Calculated properties

gaseous [LuH3]2 by PBE0-D3(BJ) => shortest Lu-H bond length (center to ligand) 1.951 angstrom, maximum Lu-H distance between the central atom and its ligands 2.087 angstrom, intrinsic atomic orbital (IAO) charge of the central Lu atom 0.94 e, q_Bader(Lu), central atom 1.90 e, intramolecular distance between the two central atoms 2.674 angstrom